[r²SCAN] amorphous Si38H35N27 at 2.561 g/cm³ (remark: a learned potential made the glass): static dielectric constant ε0 = 9.96
[r²SCAN] amorphous Ge30Te22Se48 (remark: a learned potential made the glass): static dielectric constant ε0 = 12.4